First-principles data

- BRu₃Ta [Pm3̄m], Nb incorporated on the Ta sublattice, 1 in 8: DFT (PBEsol) density of electronic states g(E) within roughly 0.4 eV on either side of the Fermi level 0.308 states/eV per atom
- Ba₂CuN₂ [I4/mmm], neutral vacancy on the Cu sublattice, 25-atom cell: HSE06 hybrid DFT density of electronic states g(E) within roughly 0.4 eV on either side of the Fermi level 0.628 states/eV per atom
- ordered Sn₀.₂₅Si₀.₇₅ [P3m1], As incorporated on the Si sublattice (site 3 of 9), 1 in 27: r2SCAN meta-GGA density of electronic states g(E) within roughly 0.4 eV on either side of the Fermi level 0.176 states/eV per atom
- CSc₂ [P3̄m1], Cd incorporated on the Sc sublattice, 1 in 18: TM density of electronic states g(E) within roughly 0.4 eV on either side of the Fermi level 0.720 states/eV per atom
- CuSiY [Pmmm]: r2SCAN+D3(BJ) density of electronic states g(E) within roughly 0.4 eV on either side of the Fermi level 0.443 states/eV per atom
- AlFr₂Sb₂ [C2/c], neutral Al-on-Sb antisite defect, 30-atom cell: r2SCAN meta-GGA density of electronic states g(E) within roughly 0.4 eV on either side of the Fermi level 0.543 states/eV per atom
- Ba₂CuGe₄Pt₃ [C222], Al incorporated on the Pt sublattice (4-fold site), 1 in 9: r2SCAN meta-GGA density of electronic states g(E) within roughly 0.4 eV on either side of the Fermi level 0.456 states/eV per atom
- GaPd₄SnZn₂ [P4/mmm], neutral Pd-on-Zn antisite defect (14-fold site), 32-atom cell: HSE06 hybrid DFT (remark: doubtful: the average over energy may be far from the value at the Fermi level itself, and can even change the other way) density of electronic states g(E) within roughly 0.4 eV on either side of the Fermi level 0.283 states/eV per atom
- AlB₄InN₂Sb₄ [Cm]: TPSS (remark: doubtful: the average over energy may be far from the value at the Fermi level itself, and can even change the other way) density of electronic states g(E) within roughly 0.4 eV on either side of the Fermi level 0.115 states/eV per atom
- GeTaTi₂ [P4/mmm], In incorporated on the Ge sublattice, 1 in 8: r2SCAN+SOC density of electronic states g(E) within roughly 0.4 eV on either side of the Fermi level 0.800 states/eV per atom
- Cu2GeSTe2 [Cm], neutral Cu-on-Ge antisite, 30-atom cell: r2SCAN+SOC density of electronic states g(E) within roughly 0.4 eV on either side of the Fermi level 0.426 states/eV per atom
- AlY₂Zn [Amm2], Li incorporated on the Zn sublattice, 1 in 6: optPBE-vdW density of electronic states g(E) within roughly 0.4 eV on either side of the Fermi level 1.060 states/eV per atom